First-principles data

diamond cubic elemental silicon (Fd-3m), As–C complex (As_Si–C_i), charge 0, spin 1/2, about Cs symmetry, nucleus: Si with 4 Si at 2.35 to 2.36 Å, 5.38 Å from the atom with the most spin, mean of 2 alike by PBEsol on HSE06 geometries (remark: sensitive to the k-mesh) => local spin population from Voronoi analysis 0.010 electrons